Formula; Symmetry; Case; Method; Result; experiment
FeTeSe; Pmn21; +2% biaxial strain in the (001) plane; HSE; computed bandgap 1.40 eV; -
potassium tantalate; Pm-3m; -4.5% uniaxial strain along [111], other dimensions held; r²SCAN; static k value 116.9; unstrained KTaO3 (cubic, Pm-3m): static permittivity = 239 (300 K)
ordered Hg0.5Zn0.5Te; P-4m2; +1.5% biaxial strain in the (110) plane; GGA-PBE; "strain energy 1.815 meV/atom; avg. in-plane stress (+ = tension) 0.637 GPa"; -
Mg3ZnF8; Pmmm; -; LDA; me* 0.53 m_e; -
GaAlBN3; P3m1; -; PET-OMAD-S (machine-learned potential); formation energy per atom -0.84 eV per atom; -
MnNiCl4; Cmmm; +2.25% shear strain between [001] and [010]; PW91; net spin moment 0.50 μB/atom; -
Ta3C2; R3m; -; LDA; density of electronic states g(E) within roughly 0.2 eV on either side of the Fermi level 0.424 states/eV per atom; -
TaNbP2O10; Pm; -; HSE; computed bandgap 3.50 eV; -